DFT results

With HSE06 + Boltzmann transport with a constant mean free path, we obtain for YZnSn (P6_3/mmc) (r2SCAN structure) (remark: the same calculation in r2SCAN missed its lab check) a Hall carrier concentration n_H at 295 K (from the magnitude of the mean R_H) of 0.459 ×10²² cm⁻³ and a Hall mobility at 295 K normalized to a 1 nm mean free path of 2.43 cm2/V·s.
Calculations on the point defect Co_Zn in wurtzite ZnO (charge +1, spin 2, about Cs symmetry, nucleus: O with 4 Zn at 1.96 to 2.00 Å, 3.2 Å from the atom with the most spin) with DD-PBE0 on HSE06 geometries yield an isotropic hyperfine parameter a for ¹⁷O of 0.68 MHz, a ¹⁷O anisotropic HFCC A_aniso (A∥ = A_iso + 2A_aniso) of -0.22 MHz, a ¹⁷O C_Q of 0.23 MHz and a N↑ − N↓ in the atom's Voronoi cell of -0.001 electrons.
Calculations on the point defect As_Ga in α-GaN (charge +1, spin 1/2, about C3v symmetry, nucleus: N with 4 Ga at 1.93 to 1.95 Å, 3.05 Å from the atom with the most spin, mean of 3 alike) with DFT-HSE06 (remark: this charge is never the stable one) yield a p-orbital spin population in the atom's PAW sphere of 0.007 electrons.
With rev-vdW-DF2, we obtain for gaseous OsC8F6HN2O3 in the saturated vapor over solid Os2(C5HF6N2)2(CO)6 (C5HF6N2 has SMILES FC(F)(F)c1cc(C(F)(F)F)[n-]n1) (molecular crystal, space group P-421m, 2 formula units per primitive cell) (remark: this method missed its lab check on differences between like compounds; melting and decomposition are ignored; this method overstates metal-organics' vapor pressures, on average over tenfold; this functional's sublimation energies depend on the pseudopotentials) a mole fraction at the temperature giving a vapor pressure of 1 Torr of 5.7e-24.
With r2SCAN on r2SCAN+rVV10 geometries, we obtain for a C atom (in C10H26HfN3; bonded to 3 H and C; one of 5 alike) of the adsorbed product of the step O-Hf(NEt2)3* → O-Hf(NHEt)(NEt2)2* + CH2=CH2 (earlier: Hf(NEt2)4 binds at O-H and loses NEt2 as HNEt2) on α-cristobalite SiO2(101) with 4.9 single silanols per nm² (coverage 0.61 per nm²) (remark: the product may have lower forms) a ground-state q_Bader(C) of -0.03 e, a net Bader charge of the core-ionized carbon atom, core-hole charge included of -1.14 e, an increase in the adsorbate's Bader electron population with the core hole (an overestimate of the charge transfer) of 0.07 and a range of initial-state C 1s core-level shifts among like atoms (max − min) of 0.43 eV.
Calculations on an O atom (bonded to 1 Ga and 3 Zn at 1.90 to 2.08 Å) in amorphous gallium-zinc oxide (2:1 Ga:Zn) (defect-free, quenched sample 2) with HSE06 on r2SCAN geometries (remark: such values missed their lab check; a learned potential made the glass; the sign means little, as η is near 1) yield a ¹⁷O C_Q of -2.66 MHz.
Calculations on the point defect Cu_Hf in monoclinic HfO2 (P2_1/c) (net spin 1 μB at charge -2 and 0 μB at charge -3) with DFT-HSE06 (remark: the host also self-traps holes; such values missed their lab check) yield a PL FWHM (0 K, hole capture, initial charge -3) of 0.52 eV.
Calculations on the gas-phase reaction TeClBr → TeCl + Br with ωB97M(2)//PBE0-D3(BJ) (remark: spin-orbit coupling is treated only roughly) yield a BDE at 298 K of 202.7 kJ mol⁻¹.
Calculations on the gas-phase reaction BeI2 → BeI + I with r2SCAN-D4//PBE0-D3(BJ) (remark: not checked against measurements) yield a BDE at 298 K of 372.2 kJ mol⁻¹.
With r2SCAN on r2SCAN+rVV10 geometries, we obtain for the reaction Si-N + H2O → Si-OH + H-N of one molecule with one Si-N bond in amorphous SiN:H containing 20 at.% hydrogen (modeled as Si44N62H26) (at one 1.71 Å bond picked as typical, with the attacked Si bonded to 4 N, and the leaving N to 3 Si at angles of 111° and 131° to the bond) (remark: not checked against measurements; the glass is a bond-switching model) an E(pre-reaction complex) − E(empty glass) − E(free molecule) of 0.66 eV.
With ωB97M-V/SMD//B3LYP-D4, we obtain for the solution-phase reaction H2O2 + Zn(OH)(OGa(OH)2(H2O))(H2O)2 → Ga(OH)2(OOH)(H2O) + Zn(OH)2(H2O)2 (H2O solvent) (undissociated molecules at 1 mol/L in pure water, no explicit solvent) (remark: checked against only a few measurements) a ΔG of reaction (25 °C) of 74.7 kJ mol⁻¹ and an electronic energy difference ΔE_el (products minus reactants) of 103.4 kJ mol⁻¹.
With r2SCAN+rVV10, we obtain for wurtzite-structure AlN containing 4.17 at.% lithium and 8.33 at.% titanium relative to total cations (stress-free, one quasi-random Al42Ti4Li2N48 cell, uniform polarization reversal through the layered hexagonal structure) a mean anion displacement relative to the cations of 1.161 Å and a path-averaged effective charge of an anion of -2.97 e.
Calculations on dissociation of adsorbed SiBr2Cl2 into SiBrCl2* and Br* on Si-terminated C54 TiSi2(111) with harmonic transition-state theory on rev-vdW-DF2 (remark: this method missed its lab check on barriers) yield a log10 k_fwd (s⁻¹) at 200 °C of 8.5, a log10 k_fwd (s⁻¹) at 300 °C of 9.3, a log10 k_fwd (s⁻¹) at 400 °C of 9.8, a log10 of the reverse rate constant in s⁻¹ at 300 °C, per site at unit coverages of 0.2 and a log10 γ at 300 °C, γ = reaction probability per gas-surface collision of -4.2.
With rev-vdW-DF2 on r2SCAN+rVV10 geometries, we obtain for single Li atom on S-deficient freestanding monolayer 1H-WS2, one S atom removed from the top surface (remark: the same calculation in r2SCAN+rVV10 missed its lab check; the path crosses beside the opening) a transition-state energy relative to the isolated atom, for passage through the sheet of 3.07 eV and a transition-state energy for passing through the sheet, relative to an adatom on the pristine sheet of 4.36 eV.
With r2SCAN+rVV10, we obtain for a single Ru adatom on the Cu_0.75Ta_0.25 top layer of Cu(100) (remark: the adatom is metastable, as it's lower once it enters or rearranges the surface; the adatom is partly embedded, or the surface buckles under it; probably depends on the cell's size; the added element's arrangement is assumed) an energy change upon incorporation by exchange with a surface atom of -0.571 eV.
Calculations on cyclohexa-1,3-diene on the Ru(0001) surface (1.59 nm² cell, chd: 1,3-cyclohexadiene) with r2SCAN+rVV10//rev-vdW-DF2 (remark: not checked against measurements) yield a mean adsorption energy (per adsorbate, negative for favorable adsorption) at a surface density of 0.6 nm⁻² of -2.92 eV, a mean adsorption energy (per adsorbate, negative for favorable adsorption) at a surface density of 1.3 nm⁻² of -2.76 eV, a mean adsorption energy (per adsorbate, negative for favorable adsorption) at a surface density of 1.9 nm⁻² of -2.65 eV, a mean adsorption energy (per adsorbate, negative for favorable adsorption) at a surface density of 2.5 nm⁻² of -2.56 eV and a mean adsorption energy (per adsorbate, negative for favorable adsorption) at a surface density of 4.4 nm⁻² of -1.29 eV.